DFT results

When PdIn [Pm-3m] is calculated with HISS, the density of states within about 0.4 eV of the Fermi level is 0.270 states/eV per atom.
We ran MACE-MPA-0 (machine-learned potential) on ZrCo5NiSi6 [Cmm2] and found that its highest zone-centre vibration of the computed cell is 422.3 cm⁻¹ and its energy of mixing from ZrCo6Si6 and ZrNi6Si6 in the P6/mmm structure is -3.494 meV/atom.
When Co1 Pt3 Si8 Ti2 W2 [C2/m] is calculated with PET-OMat-S (machine-learned potential), the shear modulus (Hill average) is 56.27 GPa, the Young's modulus (Hill average) is 151.6 GPa, the highest zone-centre vibration of the computed cell is 414.0 cm⁻¹, the Poisson's ratio (Hill average) is 0.347, the longitudinal speed of sound in a polycrystal is 5.034 km/s and the transverse speed of sound in a polycrystal is 2.434 km/s.
We ran HSE06 hybrid DFT on Pd substituting for Ru (next to 3 Ga, 5 Nb and 6 Ru) in Nb3Ru4Ga [R-3m] (6.25% Pd) and found that its density of states within about 0.4 eV of the Fermi level is 0.455 states/eV per atom.
We ran PET-OMAD-S (machine-learned potential) on ordered HfSb₀.₂₅As₀.₂₅P₀.₅ [P6̄m2] and found that its shear modulus (Hill average) is 76.62 GPa, its Young's modulus (Hill average) is 192.3 GPa, its elastic constant C11 is 194.7 GPa, its elastic constant C12 is 82.51 GPa, its elastic constant C13 is 101.8 GPa and its elastic constant C33 is 224.7 GPa.
When a (001)-oriented slab of Au1 In1 La1 (about 12 Å thick (on the ordered crystal's own axes)) is calculated with HSE06 hybrid DFT, the work function is 3.06 eV.
When a substitutional bismuth atom (site 1 of 2) in ST12 germanium (1 in 48) is calculated with r2SCAN meta-GGA, the lattice constant a is 5.997 Å, the lattice constant c is 7.093 Å, the mean distance from the doped site to its 4 nearest neighbours is 2.758 Å and the change in volume per atom is 1.696 %.
We ran r2SCAN meta-GGA on ordered Hf₀.₅Zr₀.₅SnS₄(100) surface [I4̄m2] (8.3 Å film) and found that its ionization potential is 6.28 eV.
We ran M05-2X on an indium substitutional on platinum in lithium hexahydridoplatinate(IV) [Fm3̄m] (1 in 8) and found that its theoretical widest gap near the Fermi level is 2.133 eV, its theoretical gap between filled and empty levels is 0.000 eV, its net spin moment of the cell is 1 μB and its largest spin moment on one atom is 0.083 μB.
We ran HLE16 on B1 Cu1 Se2(010) surface [Pna2₁] (3.7 Å film) and found that its electron affinity is 4.81 eV.
When C4 Si1 Ta4 Ti3 [P3m1] is calculated with optPBE-vdW, the density of states within about 0.4 eV of the Fermi level is 0.494 states/eV per atom.
We ran r2SCAN meta-GGA on Co1 Cr1 P1(001) surface [Pnma] (9.9 Å film) (remark: doubtful) and found that its density of states within about 0.2 eV of the Fermi level is 0.825 states/eV per atom, its spin polarisation near the Fermi level is 28.01 % and its largest spin moment on one atom is 3.499 μB.
When Se1 V2 [P4/nmm] is calculated with rVV10, the formation energy is -0.39 eV/atom.
We ran DFT (PBEsol) on Li4ZnN2 [R-3m] and found that its elastic constant C13 is 27.66 GPa, its elastic constant C33 is 229.5 GPa, its elastic constant C44 is 38.73 GPa, its Poisson's ratio (Hill average) is 0.224, its longitudinal speed of sound in a polycrystal is 6.841 km/s and its transverse speed of sound in a polycrystal is 4.082 km/s.
When a silicon substitutional on aluminum in aluminum telluride [I4₁md] (1 in 12) is calculated with BEEF-vdW (remark: doubtful), the net spin moment of the cell is 0.332 μB and the largest spin moment on one atom is 0.047 μB.
When Hf1 P3 Y2(110) surface [I4/mmm] (13.6 Å film) is calculated with HSE06 hybrid DFT, the density of states within about 0.2 eV of the Fermi level is 0.229 states/eV per atom.
We ran DFT (PBEsol) on the (010) surface of Cu2GeSe3 [Cmc21] (10.1 Å film) and found that its surface energy is 0.30 J/m2.
We ran DFT (PBEsol) on a phosphorus substitutional on arsenic (site 7 of 8) in ordered In₀.₂₅Al₀.₇₅BAs₂ [Cm] (1 in 24) (remark: doubtful: it relaxed to a cell whose proportions differ from the given one's by over 8%) and found that its density of states within about 0.4 eV of the Fermi level is 0.113 states/eV per atom.
When O3 Sr2 Zn1(001) surface [C2/c] (11.8 Å film) is calculated with DFT-LDA, the theoretical band gap is 2.07 eV.
We ran EAM (force field) on ordered Mo₀.₅W₀.₅Ni₄ [P2/m] and found that its highest zone-centre vibration of the computed cell is 294.8 cm⁻¹.
We ran r²SCAN+D3(BJ) on a substitutional calcium atom (site 2 of 2) in 4H-silver (1 in 36) (remark: doubtful) and found that its density of states within about 0.4 eV of the Fermi level is 0.252 states/eV per atom.
When an iodine substitutional on selenium in Cu2 P1 Se4 [I4̄2m] (1 in 20) is calculated with BEEF-vdW, the density of states within about 0.4 eV of the Fermi level is 0.636 states/eV per atom.
We ran PET-OMAD-S (machine-learned potential) on a zinc substitutional on indium in ordered In₀.₄Ga₀.₆As₀.₈Sb₀.₂ [F222] (1 in 6) and found that its substitution energy is -0.01 eV.
We ran HSE06 hybrid DFT on Hf5 Rh1 Sb2(101) surface [I4/mcm] (12.2 Å film) (remark: doubtful: it includes the strain energy of another functional's geometry) and found that its surface energy is 1.57 J/m2.